Calculated properties

K on Ti's site in TiSi2 in Cmcm (rich limits set by the pure elements or spontaneous vacancies, ignoring other compounds) was studied in optB86b-vdW on r²SCAN geometries (remark: not checked against measurements), where its solution energy (Ti-rich, K from bulk K) equals 5.68 eV and its solution energy (Si-rich, K from bulk K) equals 3.98 eV.
Within BEEF-vdW on rev-vdW-DF2 geometries, an ordered monolayer of the phosphonic acid C8H19O3P (R-PO(OH)2 → RPO3H* + H*, R = octyl, H* on a surface anion) on bare rutile GeO2(110) (remark: not checked against measurements; sensitive to the slab's thickness; a small difference, which magnifies errors; at one density or more, not every molecule is bonded to the surface; at one density or more, a proton has passed between the heads, so the equation gives their average form) is found to have a reaction energy per added molecule (on going from 3.74 to 4.20 per nm², negative if favourable) of -2.8 eV.